fluorinated m-HfO2(-111) with 18.3 F/nm², ligand transfer F* + SiCl(CH3)3 → Cl* + SiF(CH3)3, which hands Cl to a top Hf atom (originally bonded to 5 F and 3 O), simulation cell with a 1.31 nm² cross-section parallel to the surface / r2SCAN+rVV10 (remark: a surface atom is also pulled from its site; the product has a lower form; the starting site has a lower form; the surface is metastable, as it has a lower form) / zero-point correction to the reaction energy (from the separated reactants to the separated products) -0.01 eV
Si0.5Ge0.5(100)-(2×1):H (one H per dimer atom), etch step (*GeH)(*Si)2SiH + H(g) → (*Si)2SiH2 + *GeH• (H• breaking the Si-Ge dimer bond, from the Si side), at a site with one Si that starts bonded to H at 1.49, Si at 2.35, Si at 2.36 and Ge at 2.46 Å, whose 2.46 Å bond breaks, 1.22 nm² cell / r2SCAN+rVV10 (remark: one random arrangement of the alloy) / zero-point correction to the reaction energy (from the separated reactants to the product) 0.17 eV
hydroxylated rutile SnO2(110), with 4.7 terminal OH and 4.7 bridging OH per nm², reaction O-In(acac)2* + H2O → O-In(OH)(acac)* + Hacac (co-reactant's ligand exchange; following O-H* + In(acac)3 → O-In(acac)2* + Hacac; the grafted In is bonded to one O and one OH of the surface), 1.29 nm² cell / r2SCAN+rVV10 (remark: other bonds change too; sensitive to the slab's thickness) / zero-point correction to the reaction energy (from the separated reactants to the separated products) 0.14 eV
(01-12) facet of InF3, ligand transfer F* + HCOOH → HCOO* + HF, which hands HCOO to a top In atom (originally bonded to 6 F), simulation cell with a 1.17 nm² cross-section parallel to the surface / r2SCAN+rVV10 (remark: the product has a lower form) / zero-point correction to the reaction energy (from the separated reactants to the separated products) -0.11 eV
a-Hf2Si2O5N2, reaction Si-N + HCl → Si-Cl + H-N of one molecule with one Si-N bond, at one 1.78 Å bond picked for a low product and as typical, with the attacked Si bonded to 3 O and 1 N, and the leaving N to 3 Si at angles of 116° and 120° to the bond / r2SCAN+rVV10 (remark: a learned potential made the glass; the molecule falls apart with no barrier) / zero-point correction to the reaction energy (from the free gas and the empty glass) 0.18 eV
uncovered rutile TiO2(110), reaction AlMe3 → AlMe2* + Me* (dissociative adsorption), cell cross-section 1.15 nm² parallel to the surface / r2SCAN+rVV10 (remark: other bonds change too; sensitive to the slab's thickness) / zero-point correction to the reaction energy (from the separated reactants to the product) 0.02 eV
otherwise clean InN(10-10), reaction Cl* + H* → HCl(g) (recombinative desorption) at two bonded surface atoms (In-Cl and N-H), 1.61 nm² cell / r2SCAN+rVV10 / zero-point correction to the reaction energy (to the separated products) -0.16 eV
diamond(100)(2×1) with each dimer atom capped by one H, etch step (*C)2(*CH)CH + F2(g) → (*C)2CHF + *CHF (F2 breaking the C-C dimer bond), simulation cell with a 1.01 nm² cross-section parallel to the surface / r2SCAN+rVV10 / zero-point correction to the reaction energy (from the separated reactants to the product) 0.18 eV
β-ZrF4(100) with one added ZrF4 unit, ligand transfer F* + Zn(C2H5)2 → C2H5* + ZnF(C2H5), which hands C2H5 to the added Zr atom (originally bonded to 6 F), 1.54 nm² cell / r2SCAN+rVV10 (remark: the product has a lower form) / zero-point correction to the reaction energy (from the separated reactants to the separated products) -0.01 eV
a-HfAl2O5, reaction Al-O + HCl → Al-Cl + H-O of one molecule with one Al-O bond, at one 1.8 Å bond selected for low transition-state and product energies, attacked Al coordinated by 4 O, leaving O by 3 Al, Al–O–Al angles of 120° and 131° to the breaking bond / r2SCAN+rVV10 (remark: a learned potential made the glass; other bonds change too; the molecule falls apart with no barrier; includes a lasting rearrangement of the glass) / zero-point correction to the reaction energy (from the free gas and the empty glass) 0.17 eV
β-Si3N4(0001) with 6.0 NH2 and 6.0 NH per nm², reaction N-H* + VCl4 → N-VCl3* + HCl (first ligand exchange), 1.50 nm² cell / r2SCAN+rVV10 (remark: other bonds change too) / zero-point correction to the reaction energy (from the separated reactants to the separated products) -0.17 eV
bare α-quartz SiO2(0001), closed by siloxane bridges, reaction SiH2(NEt2)2 → SiH2(NEt2)* + NEt2* (dissociative adsorption), 1.44 nm² cell / r2SCAN+rVV10 (remark: another bond may react more easily; may be largely strain) / zero-point correction to the reaction energy (from the separated reactants to the product) 0.00 eV